Computed values

r²SCAN run on molybdenum iron boride (P4/mbm, no. 127) finished: net spin moment = 0.0 μB per atom
r²SCAN run on BiF3 (Pnma) finished: VB1–VB2 splitting = 0.00 eV
r2SCAN+rVV10 run on K₂SrCdBiSb (Pmc2₁, no. 26) finished: avg. Bader charge (K) = 0.72 e, avg. Bader charge (Sr) = 1.40 e, avg. Bader charge (Cd) = 0.09 e, avg. Bader charge (Bi) = -1.37 e, avg. Bader charge (Sb) = -1.55 e
r²SCAN run on Ca₂Ag₃Ge₂ (C2/m, no. 12) finished: reflectivity at 450 nm = 52 %, reflectivity at 550 nm = 54 %, reflectivity at 633 nm = 55 %, reflectivity at 650 nm = 55 %
r²SCAN run on Zr₃Cu₂Zn₃ (P6̄2m, no. 189) finished: shortest Cu–Zn distance = 2.60 angstrom, shortest Zr–Cu distance = 2.72 angstrom
r²SCAN run on Sc₃Ag₂Al (Cmmm, no. 65) finished: Sc 3d contribution to N(EF) in states per eV per Sc atom = 1.04, Ag 4d contribution to N(EF) in states per eV per Ag atom = 0.081, Al 3p contribution to N(EF) in states per eV per Al atom = 0.28
r²SCAN run on L12 AgAu3 (Pm-3m) finished: unscreened Drude plasma energy = 8.29 eV, lowest volume plasmon energy Ep = 21.37 eV, Q_LSP (−ε′/ε″) at 633 nm = 6.7, fraction of incident sunlight absorbed by an opaque specimen = 18 %, light transmittance τv of a 10 nm layer = 63 %, average interband ε₂ between 800 and 2500 nm = 10
r²SCAN run on LaPt4Al6 (P-6m2) finished: width of the photon-energy range with hyperbolic dispersion = 0.00 eV, average interband ε₂ between 800 and 2500 nm = 42
r2SCAN+rVV10 run on C₂₀H₁₄F₄O₄ (P1̄, no. 2) finished: electron DOS effective mass = 7.1 mₑ, effective density of states in the conduction band at 300 K = 4.8e+20 cm⁻³, energy separation to the next conduction band = 2.11 eV, hole effective mass = 4.2 mₑ, hole DOS effective mass = 6.3 mₑ, valence band effective density of states Nv at 300 K = 4e+20 cm⁻³
r²SCAN run on SmAg₂Si₂ (I4/mmm, no. 139) finished: electronic DOS at the Fermi energy = 0.20 per eV per atom
r²SCAN run on V3Mo8 (C2/m) finished: shortest V–Mo distance = 2.67 angstrom, dNN(Mo–Mo) = 2.69 angstrom
r²SCAN run on TiCuAl (Imma, no. 74) finished: cell volume per atom = 14 A^3/atom
r²SCAN run on La₃Cu₄P₄ (Immm, no. 71) finished: ρλ product along the least favorable axis = 39.4 ×10⁻¹⁶ Ω m²
r²SCAN run on Na₂CeTiS₄ (P2/m, no. 10) finished: μ_0M_s = 0.13 T, spin polarization P at the Fermi energy = 100 %
r²SCAN run on Y₄InC₂Bi (P6̄m2, no. 187) finished: reflectivity at 450 nm = 38 %, reflectivity at 550 nm = 48 %, reflectivity at 633 nm = 50 %, reflectivity at 650 nm = 51 %
r²SCAN run on Ca3ZnIn2 (Cmmm) finished: 400–700 nm absorption cross section per volume of a sphere in water in the small-particle limit = 25 μm²/μm³, 700–1350 nm absorption cross section per volume of a sphere in water in the small-particle limit = 7.1 μm²/μm³